First-principles data

Task: estimate the HSE06+BSE result for CaMgO2 [#166].
Answer: index of refraction at 589 nm (excitons included) 1.909

Task: estimate the HSE06+BSE result for rock salt magnesium oxide (+1.5% [001]/[110] shear strain).
Answer: index of refraction at 589 nm (excitons included) 1.849
Experimentally, unstrained MgO (periclase, Fm-3m) has a refractive index of 1.735 (at 589 nm).

Task: estimate the HSE06+BSE result for Al2LuN3 [#44].
Answer: index of refraction at 589 nm (excitons included) 2.407

Q: What does HSE06+BSE give for TaSbO5 [#85]?
A: The index of refraction at 589 nm (excitons included) is 2.166.

Task: estimate the G0W0+BSE result for AgHS [#39] (+0.75% (100) biaxial strain).
Answer: index of refraction at 589 nm (excitons included) 2.428

Q: What does HSE06+BSE give for Al2InP3 [#156]?
A: The index of refraction at 589 nm (excitons included) is 3.302.

Task: estimate the HSE06+BSE result for wurtzite AlN [P63mc] (+1.5% shear strain between [1-100] and [11-20]).
Answer: index of refraction at 589 nm (excitons included) 2.211
Experimentally, unstrained AlN (P63mc) has a refractive index of 2.15 (infrared).

Task: estimate the HSE06+BSE result for CaRb2Br2I2 [#139].
Answer: index of refraction at 589 nm (excitons included) 1.946

Q: What does G0W0+BSE give for ScIn3O6 [#148] (at the lattice parameters of Y3ScO6)?
A: The index of refraction at 589 nm (excitons included) is 2.215.

Task: estimate the HSE06+BSE result for CsRbLa2O4 [P-6m2] (+3% biaxial strain in the (0001) plane).
Answer: index of refraction at 589 nm (excitons included) 2.064

Task: estimate the HSE06+BSE result for MgLiH3 [#161] (+0.75% [11-20]/[1-100] shear strain).
Answer: index of refraction at 589 nm (excitons included) 2.218

Q: What does HSE06+BSE give for silicon carbide [#156] (uniaxially strained by +1.5% along [11-20])?
A: The index of refraction at 589 nm (excitons included) is 2.715.
Experiment gives unstrained SiC (6H, P63mc) a refractive index of 2.53 (at 2431 nm, interference).

Task: estimate the G0W0+BSE result for InTlCs2Br4 [#10].
Answer: index of refraction at 589 nm (excitons included) 1.962

Task: estimate the HSE06+BSE result for Ca2CdSe2F2 [P-4m2].
Answer: index of refraction at 589 nm (excitons included) 2.503

Q: What does HSE06+BSE give for monocalcium aluminate [#11] (+1.6% (001) biaxial strain)?
A: The index of refraction at 589 nm (excitons included) is 1.847.
In experiments on unstrained CaAl2O4 (P21/c), the refractive index is 1.643 (at 589 nm).

Task: estimate the G0W0+BSE result for Li2H4O2BrI [#25] (+1% strain along [001], no Poisson relaxation).
Answer: index of refraction at 589 nm (excitons included) 1.809